Simulation summary

Crystal; Space group; System; Theory; Remark; Result
a-In–Ga–Zn–O with cation ratio In:Ga:Zn = 3:1:1; -; "In atom (bonded to 6 O; to 5 O without the defect; 2.53 Å from the defect) at interstitial H (charge -1; as a hydroxyl; nearest metals Ga at 2.3 Å, In at 2.5 Å, In at 2.5 Å, In at 2.8 Å and Ga at 2.9 Å)"; DFT (r2SCAN); "such values missed their lab check, which had only other elements; a learned potential made the glass; it may ionize in a larger cell; metals trap two of the electrons, and in HSE06 such forms are almost never as stable as charge +1; includes a lasting rearrangement of the glass"; "C_Q (e²qQ/h) of ¹¹⁵In 104 MHz; η (EFG) 0.53"
electron-impact cracking of ZnClBr gas to ZnBr⁺ + Cl + 2e⁻; -; -; ωB97M-V//ωB97X-D3(BJ); not checked against measurements; thermochemical threshold at 0 K 13.02 eV
CHC(CH)N(a) → CHCCH(a) + N(a) on the Si-terminated (111) face of CoSi2; -; -; r2SCAN+rVV10//rev-vdW-DF2; "the same calculation in rev-vdW-DF2 missed its lab check; the surface itself rearranges; a much lower path may exist"; forward barrier E_a,fwd, referenced to the adsorbed reactant 1.79 eV
aqueous cleavage of the Si-Cl bond of Si(OSiH3)2(OH)-Cl (a cluster model of SiO2 with leftover Cl) by water; -; 3 additional explicit water molecules, pure water, direct pathway without an adduct, not the lowest path found; ωB97M-V/SMD//B3LYP-D4; this method missed its lab check; ΔG‡ at 25 °C (maximum rise in G from the reactants or any prior minimum) 45.2 kJ/mol
MnP-type NiSi; Pnma; Zn migration by the vacancy mechanism, path: the lowest for long-range travel along one line, on Ni's site, paired with a vacancy of Ni; DFT (PBEsol); "a rival form or path lies close; not checked against measurements"; "migration volume (positive if pressure raises the barrier) 9.9 Å^3; ∂E_m/∂ε_biax in the (001) plane, tensile strain positive 94 meV/%; strain derivative of the migration barrier for uniaxial stress along [100] (tensile strain positive) -65 meV/%"
amorphous InGaZnO4 (cooled at 3 K/ps); -; "O atom (bonded to 1 In, 1 Ga and 1 Zn; 3.48 Å from the defect) at an O vacancy holding one H (charge -1; as H on metal; the missing O was bonded to 2 In and 1 Zn; nearest metals Zn at 1.4 Å, Ga at 1.5 Å, In at 2.4 Å, Zn at 2.9 Å and Zn at 3.5 Å)"; HSE06 on r2SCAN geometries; "such values missed their lab check; a learned potential made the glass; metals trap two of the electrons, and in HSE06 such forms are almost never as stable as charge +1"; nuclear quadrupole coupling constant C_Q of ¹⁷O 5.47 MHz
Ni-doped polar orthorhombic ZrO2 (Pca2₁) with Ni on 6.25% of cation sites and charge-compensating vacancies on 3.12% of O sites; -; no applied stress, one SQS realization with cell contents Zr30Ni2O62; hybrid DFT (HSE06); not checked against measurements; "bulk modulus (Voigt–Reuss–Hill average) 192 GPa; VRH shear modulus 89 GPa"
4H-silicon carbide; P6_3mc; cobalt interstitial, spin magnetic moments of 2 and 1 μB in charge states +1 and 0, respectively, metastable in charge state +1; HISS; "one charge is never the lowest (negative U); such values missed their lab check"; "vertical optical emission energy, conduction band to defect, charge +1 before capture 1.24 eV; vertical photoionisation energy for electron release from charge state 0 2.23 eV; vertical emission energy for radiative hole capture at charge state 0 1.45 eV; vertical optical ionization energy, hole to the valence band, initial charge state +1 2.45 eV"